DFT results

| Compound | Symmetry | Case | Theory | Remark | Formation enthalpy [eV] |
|---|---|---|---|---|---|
| wurtzite cadmium telluride | - | neutral Cd_i, supercell size: 36 atoms, chemical potential limit: Cd-rich | r2SCAN+D4 | doubtful: it includes the strain energy of another functional's geometry | 1.5 |
| tungsten disulfide (WS2) | No. 194 | neutral H_i, supercell size: 24 atoms, chemical potential limit: S-rich | DFT-LDA | doubtful: it includes the strain energy of another functional's geometry | 1.4 |
| lithium hexafluoromanganate(IV) (Li2MnF6) | No. 136 | neutral V_F (site 1 of 2), 36-site supercell, all Δμ = 0 relative to the elemental phases | DFT (PBEsol) | - | 3.1 |
| PtTe2 | P-3m1 | neutral H interstitial, 27-atom cell, Pt-rich | DFT-LDA | doubtful: it includes the strain energy of another functional's geometry | 0.4 |
| Ru2FeSn | No. 225 | neutral V_Ru, 32-site supercell, all Δμ = 0 relative to the elemental phases | DFT (PBEsol) | - | 0.5 |
| Cd3S2Se | Imm2 | neutral S-on-Se antisite, 30-atom cell, from the pure elements | MACE-MPA-0 (machine-learned potential) | - | 0.0 |
| cobalt triantimonide (CoSb3) | No. 204 | neutral V_Sb, supercell size: 32 atoms, chemical potential limit: Sb-rich | AM05 | doubtful: it includes the strain energy of another functional's geometry | 3.3 |
| sinoite (disilicon dinitride oxide) | - | neutral V_Si, 30-site supercell, all Δμ = 0 relative to the elemental phases | PBE+D4 | doubtful: it includes the strain energy of another functional's geometry | 12.4 |
| O3-type sodium chromium disulfide | - | neutral V_S, 28-site supercell, all Δμ = 0 relative to the elemental phases | PET-OMat-S (machine-learned potential) | - | 2.8 |
| magnesium oxide (MgO) | No. 225 | neutral He_i, supercell size: 32 atoms, chemical potential limit: O-rich | r2SCAN+rVV10 | - | 3.4 |
| SnSb2Te4 | - | neutral Te vacancy (6-fold site) in a sheet, 28-atom cell, from the pure elements | SCAN | doubtful: it includes the strain energy of another functional's geometry | 1.9 |
| Co3NiSi4 | No. 146 | neutral V_Si (next to 6 Co, 1 Ni and 6 Si), 32-site supercell, all Δμ = 0 relative to the elemental phases | MACE-MPA-0 (machine-learned potential) | - | 1.5 |